{"formula": "aminated monoclinic HfO2(001) slab with 3.8 NH2 and 3.8 OH per nm², both in bridge sites", "case": "F atom (in F5W; bonded to W; accepting an H bond from N, accepting an H bond from O; one of 4 alike) of reacted WF6 (split into F5H2NW (with NH2 from the slab, on Hf and O) and F (on Hf)), coverage 0.95 per nm²", "xc": "r2SCAN ΔSCF on r2SCAN+rVV10 geometries", "remark": "not checked against measurements; the surface is metastable, as it has a lower form; other products may be lower", "EB(F 1s) − EB(F 1s, F bonded to W in WF6 gas) [eV]": -3.63, "initial-state component of the F 1s binding energy shift with respect to F bound to W in gaseous WF6 [eV]": -2.35, "final-state term of ΔBE(F 1s) vs. gas-phase WF6 (reference F bonded to W) [eV]": -1.28}
{"formula": "amorphous-phase Ga2O3", "case": "O atom (bonded to 4 Ga; to 3 Ga without the defect; 3.75 Å from the defect) at an O vacancy (charge +2; the missing O was bonded to 3 Ga; nearest metals Ga at 2.2 Å, Ga at 2.5 Å, Ga at 2.5 Å, Ga at 3.0 Å and Ga at 3.6 Å)", "xc": "LAK on r2SCAN geometries", "remark": "such values missed their lab check; a learned potential made the glass", "¹⁷O quadrupole coupling C_Q (eQV_zz/h) [MHz]": 3.07}
{"formula": "α-cristobalite SiO2(101) with 4.9 single silanols per nm²", "case": "band of the rock of CH3 bonded to two Al (mixed with the Si-O stretch of OH bonded to Al and Si; the higher in wavenumber of 2 such; one mode per cell) at the reacting site after the step O-SiMe3* + Al2Me6 → O-Al2Me5* + SiMe4 (earlier: SiMe3(NMe2) binds at O-H and loses NMe2 as HNMe2), 1.6 nm² cell", "xc": "PBEsol", "remark": "not checked against measurements; the product may have lower forms; rough, from few k-points", "in-plane IR intensity per cell (x + y) [km/mol]": 59}
{"formula": "NbN (niobium nitride)", "sg": "P-6m2", "case": "vacancy-mediated migration of tantalum, on Nb's site, paired with a vacancy of Nb", "xc": "r2SCAN", "remark": "not checked against measurements; activation energies built on it missed their lab check", "migration barrier Em (∥ [001]) [eV]": 3.17, "Em (3D), upper bound [eV]": 3.44, "highest saddle-point energy for solute jumps, relative to the most stable solute–vacancy pair [eV]": 2.27}